DFT results

PET-OMat-S (machine-learned potential) gives the (001) surface of NaCl-type CdSe (11.3 Å thick) an E_surf of 0.21 J/m^2. SevenNet-l3i5 (machine-learned potential) gives the (112̄0) surface of trigonal Ga₂AlN₃ (space group P3m1, trigonal) (8.0 Å thick) an E_surf of 1.86 J/m^2. r²SCAN+rVV10 gives the (11-20) surface of NaNCO (space group R3m) (3.5 Å film) (remark: doubtful: it includes the strain energy of another functional's geometry) an E_surf of 0.29 J/m^2. PBEsol+D3 gives the (0001) surface of β-Sn3N4 (space group P63/m) (6.9 Å film) (remark: doubtful: it includes the strain energy of another functional's geometry) an E_surf of 1.69 J/m^2. PET-MAD-S 1.6+D3(BJ) (machine-learned potential) gives the (010) surface of Li5AlO4 (space group Pmmn) (12.8 Å film) an E_surf of 1.42 J/m^2. PET-OMat-S (machine-learned potential) predicts that the (010) surface of orthorhombic IrPdGe₂ (space group Pmc2₁, orthorhombic) (6.2 Å thick) has an E_surf of 1.31 J/m^2. r²SCAN+SOC predicts that the (11-20) surface of WSi3C4 (space group P3m1) (4.7 Å film) (remark: doubtful: it includes the strain energy of another functional's geometry) has an E_surf of 2.49 J/m^2. DFT (LDA) gives the (100) surface of orthorhombic ScNbSi₂ (space group Pmn2₁, orthorhombic) (7.4 Å thick) (remark: doubtful: it includes the strain energy of another functional's geometry) an E_surf of 2.19 J/m^2. DFT-PBE predicts that the (110) surface of tetragonal WSi₂ (space group I4/mmm, tetragonal) (11.4 Å thick) has an E_surf of 2.27 J/m^2. SevenNet-0 (machine-learned potential) gives the (100) surface of Ni2GeSi (space group Pmn21) (8.5 Å film) an E_surf of 1.27 J/m^2. In experiments on Ni (Fm-3m), the mean surface energy is 2.28 J/m² (crystal-vapor). DFT-PBE predicts that the (111) surface of Ni (6.1 Å thick) has an E_surf of 1.91 J/m^2. DFT-PBEsol predicts that the (010) surface of HfZrO4 (space group Pc) (15.1 Å film) has an E_surf of 1.89 J/m^2. PET-OMat-S (machine-learned potential) predicts that the (11-20) surface of Mn2NiAuSb2 (space group R3m) (6.4 Å film) has an E_surf of 0.82 J/m^2. MACE-MPA-0 (machine-learned potential) predicts that the (112̄0) surface of trigonal HfMoC (space group P3m1, trigonal) (4.7 Å thick) has an E_surf of 2.53 J/m^2. PBE+D3(BJ) predicts that the (112̄0) surface of rhombohedral ordered AlAs₀.₂Sb₀.₈ (space group R3m, rhombohedral) (4.3 Å thick) (remark: doubtful: it includes the strain energy of another functional's geometry) has an E_surf of 0.68 J/m^2. DFT (LDA) gives the (10-10) surface of CoNiSi4 (space group R-3m) (4.4 Å film) (remark: doubtful: it includes the strain energy of another functional's geometry) an E_surf of 2.08 J/m^2.